Calculations on Br-covered Cu(110) at a coverage of 11.2 Br atoms/nm², starting from the clean surface (0.72 nm² cell) with r2SCAN+rVV10 (remark: a rebuilt layer, which a real surface needn't reach; from a provisional projection) yield a baseline mean ICOHP per surviving Cu–Cu back bond, prior to modification, surface Cu that goes on to bond 1 added Br of -0.84 eV and a mean ICOHP of the intact Cu–Cu back bonds after modification, for surface Cu bonded to 1 added Br of -0.83 eV.